According to GGA-PBEsol, tetragonal LaIrAl$_6$ in P4/mmm, tetragonal has a bulk resistivity at room temperature of 18.3 μΩ-cm.
According to GGA-PBEsol, monoclinic SnGe$_4$Se$_2$Te$_3$ in Cm, monoclinic has a bulk elastic modulus of 43 GPa.
At the DFT-LDA level, monoclinic Mg$_2$SiGeO$_6$ in C2/m, monoclinic shows a bulk elastic modulus of 202 GPa.
According to HSE, rhombohedral Rb$_2$ScGaBr$_6$ in R$\bar{3}$, rhombohedral (remark: without LO-TO splitting) has a highest Γ-point phonon frequency of 225 cm^-1.